First-principles data

We ran HSE06 on AgInCl4 (I-4, No. 82) (remark: doubtful: it relaxed to a cell whose proportions differ from the given one's by over 8%) and found that its computed minimum direct band gap is 4.318 eV, its hole eff. mass (directional harmonic avg.) is 3.312 m_0, its GH is 1.32 GPa, its Young's modulus E in the Hill approximation is 3.34 GPa, its elastic constant C11 is 3.35 GPa and its elastic constant C12 is 0.88 GPa.
We ran HSE06+D3 on La2H2ClI3 (P3m1) (on the lattice of Y2H2ClI3) (remark: without LO-TO splitting) and found that its highest-frequency Γ mode without LO–TO splitting is 1218 cm^-1.
We ran r²SCAN on Li2Mg2SbP (P4mm) (remark: doubtful) and found that its conduction-band effective mass is 0.45 m_0.
When In7Sn2 (P-31m, No. 162) (+0.8% biaxial strain parallel to (11-20)) is calculated with HSE06 (remark: doubtful), the density of electronic states g(E) within roughly 0.2 eV on either side of the Fermi level is 0.410 states/eV per atom.